wurtzite aluminium nitride (P6₃mc, hexagonal), Pt substitutional on Al, charge -2, spin 1/2, about C1 symmetry, nucleus: Pt with 3 N at 2.06 to 2.18 Å, part of the defect and with the most spin by HSE (remark: transition-metal guests' couplings missed their lab check; the orbital term is left out, and may be large) → ¹⁹⁵Pt dipolar hyperfine constant A_dip (A∥ = A_iso + 2A_dip) -280 MHz